The (010) surface of NiWO4 in P21/c (4.7 Å film) was studied in BEEF-vdW, where its ionization potential (IP) equals 7.73 eV.

Within DFT (LDA), a tetragonal Ta2NbO6(101) slab in No. 136 (8.6 Å thick film) is found to have an ionization potential (IP) of 5.21 eV.

Within DFT-PBEsol, a triclinic Sr2CrN3(001) slab in No. 2 (12.1 Å thick film) is found to have an ionization potential (IP) of 3.37 eV.

a tetragonal GaAl2P2Sb(100) slab in No. 119 (10.0 Å thick film) was studied in WC, where its ionization potential (IP) equals 4.87 eV.

Within hybrid DFT (HSE06), a monoclinic BeHg5Te6(010) slab in No. 8 (6.7 Å thick film) is found to have an ionization potential (IP) of 5.45 eV.

A sheet of rhombohedral Ca2SCl2 in No. 166 (1L) was studied in PBEsol+D3(BJ), where its ionization potential (IP) equals 7.06 eV.

Within DFT (r2SCAN), a monoclinic InGa3N3As(010) slab in No. 8 (8.7 Å thick film) is found to have an ionization potential (IP) of 5.04 eV.

a rhombohedral In3GaP2Sb2(11-20) slab in No. 160 (8.6 Å thick film) was studied in DFT-PBEsol, where its ionization potential (IP) equals 4.90 eV.